| compound | symmetry | case | functional | remark | result | measured |
|---|---|---|---|---|---|---|
| trirutile Ta2VO6 | - | Cu-on-Ta substitution (Cu_Ta), 1 in 8 | DFT (PBEsol) | not the ground state | net spin moment of the cell 8 μB; largest spin moment on one atom 1.639 μB | - |
| tetragonal Rb2CuF5 | #123 | Cl-on-F substitution (Cl_F) (5-fold site), 1 in 20 | DFT (PBEsol) | - | net spin moment of the cell 4 μB; largest spin moment on one atom 1.002 μB | - |
| orthorhombic Zn6S3Se2Te | #21 | neutral Se monovacancy (V_Se), 24-atom cell | DD-RSH-CAM | - | calculated widest gap near the Fermi level 2.671 eV; calculated gap between filled and empty levels 2.671 eV | - |
| rhombohedral ScZr3O | #166 | - | DFT (r2SCAN) | - | lattice constant a 6.435 Å; lattice constant c 7.885 Å | - |
| tetragonal yttrium disilicide | - | Ag-on-Y substitution (Ag_Y), 1 in 18 | r²SCAN+SOC | doubtful: it includes the strain energy of another functional's geometry | substitution energy 4.07 eV | - |
| NaAcFeH6 | P3m1 | neutral Na vacancy, 54-atom cell | DFT (PBEsol) | - | net spin moment of the cell 1 μB; largest spin moment on one atom 0.188 μB | - |
| wurtzite-stannite Cu2CdSiS4 | - | Fe-on-Si substitution (Fe_Si), 1 in 4 | optB88-vdW | doubtful | calculated widest gap near the Fermi level 0.350 eV | undoped Cu2CdSiS4 (orthorhombic, Pmn21): band gap = 2.45 eV |
| monoclinic BaAlNbO5 | #15 | - | hybrid DFT (HSE06) | - | density 4.996 g/cm³; mean distance to the nearest neighbour 1.925 Å; lattice constant a 7.049 Å; lattice constant b 9.325 Å; lattice constant c 7.512 Å; β of the conventional cell 114.8 ° | - |
| orthorhombic BaSnS3 | #62 | (010) surface, 3.9 Å film | hybrid DFT (HSE06) | - | calculated smallest direct gap 3.838 eV | - |
| tetragonal TiNb2Cu | #99 | (110) surface, 9.2 Å film | DFT (r2SCAN) | - | density of states within about 0.2 eV of the Fermi level 1.010 states/eV per atom | - |
| monoclinic Mg2Cd2SeTe3 | #6 | - | DFT (PBEsol) | - | mean electron mass 0.13 m_e | - |
| YCuBC | P4/nmm | (100) surface, 7.1 Å film | hybrid DFT (HSE06) | doubtful: it includes the strain energy of another functional's geometry | surface energy 2.00 J/m2 | - |
| monoclinic ZrCl2Br2 | #13 | - | r²SCAN+D3(BJ) | - | bulk modulus 12 GPa | - |
| CaCo2SiP | I4mm | neutral Si vacancy, 25-atom cell, from the pure elements | SevenNet-l3i5 (machine-learned potential) | - | defect formation energy 2.37 eV | - |
| tetragonal dizirconium silicide | #140 | - | DFT (LDA) | - | density of states within about 0.4 eV of the Fermi level 0.613 states/eV per atom | - |
| tetragonal VMo2B2 | #127 | (101) surface, 5.5 Å film | hybrid DFT (HSE06) | - | work function 3.93 eV | - |